## Tl2NbSCl5 (I4mm)
hybrid DFT (HSE06) results
theoretical minimum direct band gap: 2.87 eV
theoretical energy gap including spin-orbit interaction: 2.49 eV
theoretical lowest direct energy gap with spin–orbit effects: 2.85 eV

## monoclinic Na3BS3 (C2/c, monoclinic)
hybrid DFT (HSE06) results
theoretical minimum direct band gap: 3.76 eV
theoretical energy gap including spin-orbit interaction: 3.64 eV

## monoclinic MnCr2S4 (C2/m, monoclinic)
GW (G0W0 from r2SCAN) results
theoretical minimum direct band gap: 1.75 eV
theoretical energy gap including spin-orbit interaction: 1.68 eV
Z(VBM): 0.75
quasiparticle residue at the bottom of the conduction band: 0.69

## monoclinic CsUBS4 (P2_1/m, monoclinic)
hybrid DFT (HSE06) results
theoretical minimum direct band gap: 2.12 eV

## triclinic CsCO2N4 (P-1, triclinic)
DFT (r2SCAN) results
theoretical minimum direct band gap: 1.68 eV

## rhombohedral EuOF
hybrid DFT (HSE06) results
theoretical minimum direct band gap: 3.52 eV

## LiScSiO4 (Pnma)
GW (G0W0 from r2SCAN) results
theoretical minimum direct band gap: 8.13 eV
Z(VBM): 0.79
quasiparticle residue at the bottom of the conduction band: 0.80

## triclinic C8H8O3 (P-1, triclinic)
hybrid DFT (HSE06) results
theoretical minimum direct band gap: 3.71 eV
theoretical energy gap including spin-orbit interaction: 3.63 eV

## monoclinic Eu2SiSe4 (P2_1/m, monoclinic)
hybrid DFT (HSE06) results
theoretical minimum direct band gap: 1.92 eV

## rhombohedral Sr2Mn(BO3)2 (R-3m, rhombohedral)
hybrid DFT (HSE06) results
theoretical minimum direct band gap: 4.32 eV

## trigonal ordered SbSeBr0.5Cl0.5 (P3m1, trigonal)
hybrid DFT (HSE06) results
theoretical minimum direct band gap: 1.33 eV
theoretical energy gap including spin-orbit interaction: 1.14 eV
theoretical lowest direct energy gap with spin–orbit effects: 1.19 eV

## triclinic C13H10F3NO2 (P-1, triclinic)
hybrid DFT (HSE06) results
theoretical minimum direct band gap: 2.52 eV
theoretical energy gap including spin-orbit interaction: 2.36 eV